Compound & Case & Functional & Remark & Result \\
\hline
gas-phase reaction Ru(CH2CHCH2)2(cod) → Ru(cyclo[CH2CH2CHCHCH2CHCHCH])(CH2CHCH2) + CH3CHCH2 & cod: 1,5-cyclooctadiene & r2SCAN+rVV10//PBE0-D3(BJ) & not checked against measurements & molar reaction enthalpy at 298 K 134.2 kJ/mol \\
the gas-phase reaction SiCl3OC(CH3)(CHC(CH3)(O)) → SiCl3OC(CH3)(CHC(CH2)(O)) + H & - & CCSD(T)//PBE0-D3(BJ) & not checked against measurements & molar reaction enthalpy at 298 K 385.4 kJ/mol \\
reaction of Ni(CH₂CHCH₂)₂ with Si₂H₆ to form Ni(CH₂CHCH₂)(SiH₃) and SiH₃CH₂CHCH₂ in the gas phase & - & r2SCAN-D4//ωB97X-D3(BJ) & not checked against measurements & ΔH of reaction at 298 K 120.6 kJ/mol \\
the gas-phase reaction CH4 → CH3 + H & - & ωB97M-V//PBE0-D3(BJ) & - & molar reaction enthalpy at 298 K 438.7 kJ/mol \\
gas-phase reaction SiCl3(CH2CH2CH3) + Si(OCH3)(OSiH3)3 → SiCl2(OCH3)(CH2CH2CH3) + SiCl(OSiH3)3 & second reactant: a molecular model of a methoxy group; surface modeled: silica & PBE0-D3(BJ)//ωB97X-D3(BJ) & not checked against measurements & ΔH of reaction at 298 K -4.9 kJ/mol \\
the gas-phase reaction AlH2(Me-amd) → AlH(Me-amd) + H & Me-amd: N,N'-dimethylacetamidinate & optB88-vdW//PBE0-D3(BJ) & not checked against measurements & molar reaction enthalpy at 298 K 356.0 kJ/mol \\
gas-phase reaction CH3C(CH3)2CH3 → CH3C(CH3)CH3 + CH3 & - & optB88-vdW//PBE0-D3(BJ) & - & molar reaction enthalpy at 298 K 342.0 kJ/mol \\
the gas-phase reaction Bi(NMe2)3 → BiH(NMe2)2 + MeN=CH2 & - & PBE0-D3(BJ) & not checked against measurements & enthalpy change of the reaction at 298 K 105.8 kJ/mol; reaction entropy at 298 K and 1 bar 178 J/(mol K) \\
gas-phase reaction Ir(acac)3 + NH3 → Ir(NH2)(acac)2 + Hacac & acac: acetylacetonato & PBE0-D3(BJ) & not checked against measurements & enthalpy change of the reaction at 298 K 131.3 kJ/mol; reaction entropy at 298 K and 1 bar 67 J/(mol K) \\
gas-phase reaction NbF3 → NbF2 + F & - & RPBE//PBE0-D3(BJ) & not checked against measurements; a ground state's spin is unsure & molar reaction enthalpy at 298 K 551.2 kJ/mol \\
gas-phase reaction NbBr4 → NbBr3 + Br & - & RPBE//PBE0-D3(BJ) & not checked against measurements & molar reaction enthalpy at 298 K 325.1 kJ/mol \\
homogeneous gas reaction in which RhF₆ and AlH₃ swap ligands to yield RhHF₅ and AlH₂F & - & CCSD(T)//ωB97X-D3(BJ) & not checked against measurements; a large T1 diagnostic; a species has a lower, rearranged form & ΔH of reaction at 298 K -236.4 kJ/mol \\
the gas-phase protolysis PtCl2(CO)2 + HI → PtClI(CO)2 + HCl & - & CCSD(T)//ωB97X-D3(BJ) & the same calculation in ωB97M-V missed its lab check on transition metals' reaction enthalpies & ΔH of reaction at 298 K -43.0 kJ/mol \\
the gas-phase reaction cyclo[C(CH3)(SiCl3)CHCHCHCH] → MeCp + SiCl3 & - & ωB97M(2)//PBE0-D3(BJ) & not checked against measurements & molar reaction enthalpy at 298 K 309.3 kJ/mol \\
gas-phase reaction Hf(NiPr2)(OMe)3 → HfH(OMe)3 + iPrN=CMe2 & - & ωB97M-V//PBE0-D3(BJ) & not checked against measurements & enthalpy change of the reaction at 298 K 162.1 kJ/mol; Gibbs energy change on reaction at 298 K and 1 bar 105 kJ/mol; Gibbs energy change on reaction at 500 K and 1 bar 64 kJ/mol; Gibbs energy change on reaction at 700 K and 1 bar 23 kJ/mol \\
gas-phase reaction AlH(CH3)I → Al(CH3)I + H & - & optB88-vdW//PBE0-D3(BJ) & not checked against measurements & molar reaction enthalpy at 298 K 333.8 kJ/mol \\
gas-phase reaction BiH2(NHMe) → BiH + MeNH2 & - & PBE0-D3(BJ) & not checked against measurements; spin-orbit coupling is treated only roughly & enthalpy change of the reaction at 298 K -18.7 kJ/mol; reaction entropy at 298 K and 1 bar 129 J/(mol K) \\
gas-phase reaction Sb(OEt)3 + NH3 → Sb(NH2)(OEt)2 + EtOH & - & PBE0-D3(BJ) & not checked against measurements & enthalpy change of the reaction at 298 K 31.3 kJ/mol; reaction entropy at 298 K and 1 bar 30 J/(mol K) \\
gas-phase reaction AlMe2(OiPr) + H2O → AlMe(OH)(OiPr) + CH4 & - & PBE0-D3(BJ) & not checked against measurements & enthalpy change of the reaction at 298 K -131.5 kJ/mol; reaction entropy at 298 K and 1 bar -25 J/(mol K) \\
the gas-phase reaction Al(N(CH3)2)2(dmap) → Al(N(CH3)2)2 + dmap & dmap: 1-dimethylamino-2-propoxide & optB88-vdW//PBE0-D3(BJ) & not checked against measurements & molar reaction enthalpy at 298 K 499.7 kJ/mol \\
gas-phase reaction ZrMe4 + H2O → ZrMe3(OH) + CH4 & - & ωB97M(2)//PBE0-D3(BJ) & not checked against measurements & enthalpy change of the reaction at 298 K -192.9 kJ/mol \\
gas-phase reaction Ni(dmamp)2 + H2 → NiH(dmamp) + Hdmamp & dmamp: 1-dimethylamino-2-methyl-2-propoxo & ωB97M-V//PBE0-D3(BJ) & not checked against measurements; a ground state's spin is unsure & enthalpy change of the reaction at 298 K 156.6 kJ/mol; Gibbs energy change on reaction at 298 K and 1 bar 118 kJ/mol; Gibbs energy change on reaction at 500 K and 1 bar 93 kJ/mol; Gibbs energy change on reaction at 700 K and 1 bar 68 kJ/mol \\
gas-phase reaction SiMe3(NC4H8) + HF → SiMe3F + pyrrolidine & NC4H8: pyrrolidino & r2SCAN-D4//PBE0-D3(BJ) & not checked against measurements & enthalpy change of the reaction at 298 K -93.8 kJ/mol \\
gas-phase reaction Si(CH3)2(N(CH3)2)2 + B(OH)(OSiH3)2 → Si(CH3)2(N(CH3)2)(OB(OSiH3)2) + HN(CH3)2 & second reactant: a molecular model of boron's hydroxyl; surface modeled: silica & PW6B95-D3(BJ)//ωB97X-D3(BJ) & not checked against measurements & ΔH of reaction at 298 K -60.7 kJ/mol \\